Computed values

Task: estimate the DFT-r2SCAN result for Sc4MgRh2Pd (space group R-3m, rhombohedral).
Answer: width of the hyperbolic region 0.00 eV and ⟨ε2^inter⟩ (800–2500 nm) 38

Q: What does DFT-r2SCAN give for Nb2VMo3 (space group P4/mmm, tetragonal)?
A: The width of the hyperbolic region is 0.00 eV and the ⟨ε2^inter⟩ (800–2500 nm) is 35.

Task: estimate the DFT-r2SCAN result for Ag2Ga5 (space group C2/m).
Answer: width of the hyperbolic region 0.00 eV and ⟨ε2^inter⟩ (800–2500 nm) 63

Task: estimate the DFT-r2SCAN result for La3Ir2In3 (space group C2/m, monoclinic).
Answer: width of the hyperbolic region 0.00 eV and ⟨ε2^inter⟩ (800–2500 nm) 33